Simulation summary

- FePt8, slab cut parallel to the (100) plane, about 8 Å thick ({110} on the underlying cubic axes): GGA-PBEsol work function 5.38 eV
- Ag3AsS4 (Pmn2_1), (100) surface plane, 15.5 Å film: HSE electron affinity 4.22 eV
- Ta2Se (P4/nmm), gold substitutional on tantalum (14-fold site), 1 in 16: GGA-PBEsol (remark: doubtful: it includes the strain energy of another functional's geometry) substitution energy 0.93 eV
- Sn3Si5Ge8 (I-4), B substituting for Si (site 2 of 3), 1 in 10: GGA-PBEsol (remark: doubtful: it relaxed to a cell whose proportions differ from the given one's by over 8%) calculated widest gap near the Fermi level 0.271 eV, calculated gap between filled and empty levels 0.000 eV
- BaPdZnAl (R3m), (11-20) surface plane, 6.5 Å film: TASK calculated band gap 0.00 eV
- Mg3Rh3Ge (R-3m), neutral germanium vacancy, 28-atom cell, from the pure elements: r²SCAN formation energy 3.58 eV
- Cr2WMoC4 (Pmm2), nickel substitutional on chromium (site 2 of 2), 1 in 8: rVV10 density of states within about 0.4 eV of the Fermi level 0.372 states/eV per atom
- Mg2Cd2S3Se (Cm), neutral native magnesium interstitial, 32-atom cell: HSE (remark: doubtful) calculated widest gap near the Fermi level 1.189 eV